Simulation summary

r2SCAN+rVV10 predicts that Im-3m Cs(100) on C2/m CuAl(001), fit 2 has a work of interfacial separation of 1.11 J/m^2, a shortest distance across the interface of 3.31 angstrom and a work function difference (film minus the substrate) of -2.42 eV.

r2SCAN+rVV10 gives CoAl (100) (Pm-3m) on a MgF2 (110) (P4_2/mnm) substrate a shortest distance across the interface of 1.91 angstrom and an interface dipole potential of 0.213 eV.